Simulation summary

## Sr2MoO4 (001) surface [Cmce], on: cation
r2SCAN+U results
remark: with the H2O and NH3 split
H2O adsorption energy minus NH3 adsorption energy on a metal/metalloid cation: -0.69 eV

## SrGa2B2O7 (110) surface [Cmcm]
DFT-r2SCAN results
remark: with the H2O and NH3 split
H2O adsorption energy minus NH3 adsorption energy on a metal/metalloid cation: -0.50 eV

## RbY3O5 (001) surface [Pnma], on: cation
DFT-r2SCAN results
remark: with the H2O and NH3 split
H2O adsorption energy minus NH3 adsorption energy on a metal/metalloid cation: -0.96 eV

## FeTi2O5 (10-1) surface [C2/c], on: cation
r2SCAN+U results
remark: with the H2O and NH3 split
H2O adsorption energy minus NH3 adsorption energy on a metal/metalloid cation: -0.28 eV

## Ba3SrCa2W2O12 (001) surface [P1]
DFT-r2SCAN results
remark: with the H2O and NH3 split
H2O adsorption energy minus NH3 adsorption energy on a metal/metalloid cation: -0.89 eV

## CaNiSi2O6 (110) surface [C2/c]
r2SCAN+U results
remark: with the H2O and NH3 split
H2O adsorption energy minus NH3 adsorption energy on a metal/metalloid cation: -0.76 eV

## MgTi2O5 (10-1) surface [C2/c], on: cation
r2SCAN+U results
remark: with the H2O and NH3 split
H2O adsorption energy minus NH3 adsorption energy on a metal/metalloid cation: -0.41 eV

## B1 BaO (111) surface, on: cation
DFT-r2SCAN results
remark: with the H2O and NH3 split
H2O adsorption energy minus NH3 adsorption energy on a metal/metalloid cation: -0.98 eV